According to r²SCAN, NaVF3 (Imma) has a volume of 12.7 Å³/atom.
At the HSE06 level, Na<sub>2</sub>TlNbO<sub>4</sub> (I-42m) shows a computed band gap of 4.57 eV.
According to HISS, C<sub>6</sub>H<sub>10</sub>Cl<sub>4</sub>N<sub>4</sub>Pt (P-1) (under 0.5 GPa pressure) has a computed smallest direct gap of 4.855 eV.
At the MACE-MPA-0 (machine-learned potential) level, LaSi<sub>3</sub> (Pm-3m) shows a bulk modulus of 83 GPa.
According to rev-vdW-DF2, SeOH2 (Pca21) (at 1.5 GPa) has a volume of 11.3 Å³/atom.
At the HSE06 level, Cu<sub>2</sub>Al<sub>3</sub> (P-3m1) (uniaxial strain ε = +2.4% along [1-100]) shows a density of states within about 0.2 eV of the Fermi level of 0.198 states/eV per atom.
At the GGA-PBEsol level, Ba2CdSrTe4 (Imma, #74) (Imma-ordered, unlike-pair fraction 62%) shows an energy of formation of -1.31 eV/atom.
According to MACE-MPA-0 (machine-learned potential), Ba2BiTaO6 (C2/m) (+3% biaxial strain in the (010) plane) has a volume of 16.9 Å³/atom.
At the PET-OMat-S (machine-learned potential) level, Rb<sub>2</sub>KAg<sub>3</sub>Sb<sub>2</sub> (R-3m) ((10-10) plane strained biaxially by -2%) shows an energy relative to the unstrained cell of 1.836 meV/atom and a mean in-plane stress, positive in tension of -0.419 GPa.
According to LAK, NbMoSeTe<sub>3</sub> (P-6m2) has a density of states within about 0.4 eV of the Fermi level of 0.525 states/eV per atom.
At the HSE06 level, ordered Au<sub>2</sub>Sn<sub>0.5</sub>Ge<sub>0.5</sub>Sb (Cmmm) shows a computed band gap of 0.00 eV.
According to HSE06, Cs2Mg2KTlTe4 (Cm) (+1.5% shear strain between [100] and [010]) has a mean distance to the nearest neighbour of 3.105 Å, a shortest distance from K to its first shell of neighbours of 3.355 Å and a longest distance from K to its first shell of neighbours of 3.949 Å.
At the HSE06 level, MoFeIr<sub>2</sub> (P4/mmm) (remark: without LO-TO splitting) shows a top optical phonon of 242 cm-1.
According to rVV10+SOC, PuOs2Sn2 (I4/mmm) has a density of states within about 0.2 eV of the Fermi level of 1.612 states/eV per atom, a largest spin moment on one atom of 4.862 μB and a largest orbital moment on one atom, in size of 2.274 μB.
At the PBEsol+DMFT level, Fe<sub>6</sub>GaSn (P4/mmm) shows a largest lasting moment of a d shell in the paramagnet of 2.375 μB and a largest instantaneous moment of a d shell of 2.629 μB.
According to PET-MAD-S 1.6 (machine-learned potential), ordered Ge<sub>0.5</sub>Sn<sub>0.5</sub>TaC (I-4m2) (remark: doubtful: it relaxed to a cell whose proportions differ from the given one's by over 8%) has an elastic constant C11 of 143.1 GPa, an elastic constant C12 of 111.2 GPa, an elastic constant C13 of 127.4 GPa, an elastic constant C33 of 261.7 GPa and an elastic constant C44 of -84.15 GPa.
According to HSE06, Mn<sub>2</sub>Co<sub>3</sub>GaS<sub>8</sub> (R-3m) (remark: not the ground state) has a net moment of 0.71 μB/atom.
At the PET-OMat-S (machine-learned potential) level, BaAu2As2 (P21/m) (remark: without LO-TO splitting) shows a top optical phonon of 168 cm-1.
At the PBEsol+DMFT level, TiTaCr<sub>2</sub>C<sub>4</sub> (R-3m) (at the lattice parameters of ZrTaCr<sub>2</sub>C<sub>4</sub>) shows a largest lasting moment of a d shell in the paramagnet of 1.200 μB, a largest instantaneous moment of a d shell of 2.210 μB and a mass enhancement of the quasiparticles of 2.425.
According to HSE06+D3(BJ), HfV<sub>2</sub>SnS<sub>8</sub> (P2/m) (spins antiparallel between neighbouring (001) planes) has a density of states within about 0.4 eV of the Fermi level of 0.113 states/eV per atom, a largest spin moment on one atom of 1.183 μB and an energy relative to the ferromagnetic start of 1.81 meV per V atom.
According to HISS, A15 Mo<sub>3</sub>Si has a density of states within about 0.2 eV of the Fermi level of 0.342 states/eV per atom.
At the HSE06 level, Cs<sub>4</sub>BiAsO<sub>5</sub> (Cm) shows an onset of strong absorption (10 per μm) of 3.764 eV, a reflectance at 589 nm of 9.128 %, a refractive index at 589 nm of 1.866, an extinction coefficient at 589 nm of 0.000, a refractive index at 193 nm of 1.926 and an extinction coefficient at 193 nm of 0.546.
According to HSE06, ZnAgSb (P6<sub>3</sub>mc) (remark: doubtful) has a density of states within about 0.2 eV of the Fermi level of 0.282 states/eV per atom.
According to MACE-MPA-0 (machine-learned potential), Ga<sub>3</sub>BP<sub>4</sub> (I-42m) has a volume of 18.2 Å³/atom.
At the PET-OMAD-S (machine-learned potential) level, ordered Sn<sub>3</sub>Te<sub>0.5</sub>Se<sub>0.5</sub> (Pmm2) ((010) plane strained biaxially by +0.8%) shows an energy relative to the unstrained cell of 1.554 meV/atom and a mean in-plane stress, positive in tension of 1.059 GPa.
According to r²SCAN, ordered Cd<sub>0.8</sub>Hg<sub>0.2</sub>S<sub>0.6</sub>Te<sub>0.4</sub> (Cm) has a mean electron mass of 0.09 m_e.
At the HSEsol+SOC level, C<sub>2</sub>H<sub>6</sub>Hg<sub>2</sub>O<sub>6</sub>S<sub>2</sub> (C2/c) (under 4.5 GPa pressure) shows a mean electron mass of 0.67 m_e.
According to GLLB-SC, C<sub>6</sub>H<sub>2</sub>F<sub>4</sub>O<sub>2</sub> (P2<sub>1</sub>/c) ((010) plane strained biaxially by +1%) has a mean electron mass of 0.75 m_e.
According to r²SCAN, Mn<sub>8</sub>Al (I4/mmm) (remark: doubtful: it includes the strain energy of another functional's geometry) has an energy of formation of 0.22 eV/atom.
At the r²SCAN level, BaSb<sub>7</sub>O<sub>9</sub> (P4/mmm) shows a computed band gap of 0.00 eV.
According to r²SCAN, MnCoNiAu<sub>6</sub> (Cm) has a net moment of 0.75 μB/atom.
At the MACE-MPA-0 (machine-learned potential) level, K<sub>2</sub>TiWN<sub>4</sub> (I-4) shows an elastic constant C44 of 18.31 GPa, a Poisson's ratio (Hill average) of 0.318, a longitudinal speed of sound in a polycrystal of 4.117 km/s, a transverse speed of sound in a polycrystal of 2.127 km/s and an elastic Debye temperature of 270.5 K.